DFT results

Q: What does HSE give for the Co_Hf defect in hafnon (HfSiO₄) (charge -1, spin 2, about C2v symmetry, nucleus: O with 1 Si at 1.63 Å, 1 Co at 2.03 Å and 1 Hf at 2.23 Å, 2.03 Å from the atom with the most spin, mean of 2 alike) (remark: the sign means little, as η is near 1)?
A: The e²qQ/h for ¹⁷O is 3.16 MHz and the asymmetry parameter η is 0.98.

Q: What does HSE give for a F_N-Mn_Ga pair in GaN (charge -1, spin 5/2, about C1 symmetry, nucleus: N with 3 Ga at 1.89 to 1.92 Å and 1 Mn at 2.09 Å, 2.09 Å from the atom with the most spin)?
A: The ¹⁴N A-tensor eigenvalue of smallest magnitude is 1.37 MHz, the ¹⁴N principal hyperfine coupling constant (middle by magnitude) is 1.56 MHz, the principal ¹⁴N hyperfine coupling constant of largest magnitude is 2.77 MHz and the core contribution to A_iso(¹⁴N) is -0.35 MHz.

Task: estimate the GGA-PBEsol result for interfacial diffusion of In at the Rh(111)/α-quartz SiO₂(0001) coincidence interface with O termination (13:4 surface unit cells, twist angle 13.9°, in-plane strain in SiO₂ of -1.5% and -1.5%) (remark: the same calculation in r2SCAN missed its lab check; an idealized interface; metastable, as the host can rebuild around the defect; may depend on the cell's width).
Answer: diffusion activation energy along [1̄01], including any defect formation 2.71 eV, diffusion activation energy along [12̄1], including any defect formation 2.71 eV, activation energy in the easiest direction minus the bulk value -1.06 eV and segregation-corrected activation energy difference, Qgb + E_seg − Q_bulk (easiest direction) -2.41 eV

Task: estimate the HSE06 on r2SCAN+rVV10 geometries result for O-deficient, Ga-doped monoclinic ZrO₂ (P21/c), 12.5% of cation sites holding Ga and 3.12% of O sites empty for charge neutrality (lattice-matched to the polar phase's (111) plane under +2% biaxial strain, own minimum-energy orientation, cation disorder from a single Zr₂₈Ga₄O₆₂ SQS) (remark: not checked against measurements; the polar phase is strongly distorted).
Answer: highest occupied level relative to that of the polar Pca2_1 film, aligned at the anions -0.05 eV and E_CBM − E_CBM(polar Pca21 film), aligned at the anions 0.07 eV

Task: estimate the r2SCAN+rVV10 result for Si dangling bond back-bonded to two N and one O near the Si₄O₅N₂/Si(001) interface (1.9 Å into the amorphous Si4O5N2 from interface 1, total charge 0, reaction: Si-H + H2S → Si-SH + H2) (remark: one path at one site in one model; an end point may not be fully relaxed; not checked against measurements).
Answer: barrier for the forward reaction 2.19 eV

Q: What does ωB97M-V//r2SCAN+rVV10 give for the reaction Hf* + 4 F* + H2O(g) → Hf vacancy + HfF3(OH)(g) + HF(g) at a top Hf atom (originally bonded to 6 F; already out on the surface, 6.3 Å from its lattice site) on fluorinated (1̄11)-oriented slab of monoclinic HfO₂ with 18.3 × 10¹⁴ fluorine atoms per cm² (for a reconstructed variant of the surface, lateral cell area 1.31 nm²) (remark: r2SCAN+rVV10 missed its lab check on which materials etch; the surface has many rebuilt forms, and lower ones may exist; the surface is metastable, as it has a lower form)?
A: The overall ΔE per removed atom is 3.04 eV.

Task: estimate the HSE result for a Cu_Zn-V_Zn pair in ZnO (μ_tot(q = +1) = 4 μB, μ_tot(q = 0) = 3 μB) (remark: the spin is unsure).
Answer: (0/+) charge transition level above the VBM 0.39 eV and (0/+) charge transition level below the CBM 2.15 eV

Q: What does LAK on r2SCAN geometries give for an O atom (bonded to 2 In and 1 Ga; 1.49 Å from the defect) at interstitial H (charge +1; as a hydroxyl; nearest metals Ga at 2.4 Å, Ga at 2.4 Å, Ga at 2.4 Å, In at 2.8 Å and In at 2.9 Å) in indium gallium oxide (amorphous, 2 In per 1 Ga) (remark: such values missed their lab check; a learned potential made the glass; the sign means little, as η is near 1)?
A: The C_Q(¹⁷O) is -2.27 MHz.

Q: What does LAK on r2SCAN geometries give for a Zn atom (bonded to 4 O; 3.93 Å from the defect) at interstitial H (charge +1; as a hydroxyl; nearest metals In at 2.4 Å, In at 2.4 Å, Ga at 2.4 Å, Zn at 2.6 Å and Zn at 3.2 Å) in amorphous In-Ga-Zn oxide (In:Ga:Zn = 3:1:2) (remark: such values missed their lab check; a learned potential made the glass)?
A: The ⁶⁷Zn C_Q is -16.4 MHz.

Q: What does r2SCAN with HSE06 band edges give for the Crᵢ defect in cubic ordered Mg₀.₂₅Zn₀.₇₅Se (No. 215) (alloy with an ordered atomic arrangement) (remark: a lower state may be missing; less sure for a partly filled d or f shell; the host's gap may be too narrow)?
A: The (+/2+) charge transition level above the VBM is 0.79 eV and the (+/2+) charge transition level below the CBM is 1.85 eV.

Task: estimate the harmonic transition-state theory on r2SCAN+rVV10//rev-vdW-DF2 result for O₃(ads) → O₂(ads) + O(ads) on Rh(111) at a CO precoverage of 9.9 nm⁻² (lateral cell area: 1.01 nm²) (remark: the same calculation in rev-vdW-DF2 missed its lab check on clean surfaces' barriers; it may split as it lands; the slab's lower magnetic state isn't used).
Answer: decadic logarithm of the forward rate coefficient in s⁻¹ at 200 °C 12.9, decadic logarithm of the forward rate coefficient in s⁻¹ at 300 °C 12.9 and decadic logarithm of the forward rate coefficient in s⁻¹ at 400 °C 12.9

Task: estimate the PBEsol ΔSCF on r2SCAN+rVV10 geometries result for an N atom (bonded to 3 Si) of intact adsorbed trisilylamine on bare (001) surface of monoclinic HfO₂ (0.95 nm⁻² coverage) (remark: not checked against measurements; the surface is metastable, as it has a lower form; at best metastable, as a reacted form is lower; a bond of the surface opens).
Answer: N 1s CLS relative to N coordinated to 3 Si in an isolated SiH₃(NSi₂H₆) molecule -0.57 eV

Q: What does DD-PBE0 on HSE06 geometries give for a Ge_Y-Hᵢ pair in cubic Y₂O₃ (charge -1, spin 1/2, on the Y site with 6 O at a mean 2.28 Å, about C1 symmetry, nucleus: O with 1 H at 0.99 Å and 3 Y at 2.28 to 2.38 Å, 3.23 Å from the atom with the most spin) (remark: this charge is never the stable one)?
A: The ¹⁷O hyperfine coupling (Axx + Ayy + Azz)/3 is -36.2 MHz, the electron–nuclear dipolar coupling constant T for ¹⁷O (A∥ = A_iso + 2T) is -6.43 MHz, the e²qQ/h for ¹⁷O is -6.98 MHz and the integrated spin magnetization in the atom's Voronoi volume is 0.038 electrons.

Q: What does r2SCAN+rVV10 give for O-deficient, Al-doped monoclinic Hf₀.₅Zr₀.₅O₂ (P21/c), 12.5% of cation sites holding Al and 3.12% of O sites empty for charge neutrality (lattice-matched to the polar phase's (111) plane under 0% biaxial strain, own minimum-energy orientation, cation disorder from a single Hf₁₄Zr₁₄Al₄O₆₂ SQS) (remark: not checked against measurements; the polar phase is strongly distorted; a more distorted form of the stress-free polar phase is lower; the monoclinic phase is strongly distorted)?
A: The ΔE vs. polar Pca21 film is 2.4 meV per formula unit.

Q: What does r2SCAN on HSE06 geometries give for a Ga_Al-V_N pair in AlN (spin-1/2 center with charge +2, near-Cs symmetry)?
A: The total aluminum spin population is 0.46 electrons, the total gallium spin population is 0.22 electrons and the total nitrogen spin population is 0.32 electrons.

Task: estimate the r²SCAN result for gold on the silicon site at the undissociated screw dislocation in cubic Si (No. 227) (Burgers vector 1/2⟨110⟩, line along ⟨110⟩, core structure: glide set, reconstructed with a double period, one defect per 15.4 Å of line) (remark: not checked against measurements).
Answer: charge transition level ε(0/-1) at the dislocation core, relative to the bulk VBM 0.43 eV, charge transition level ε(+1/0) in the bulk, relative to the VBM 0.14 eV and charge transition level ε(0/-1) in the bulk, relative to the VBM 0.50 eV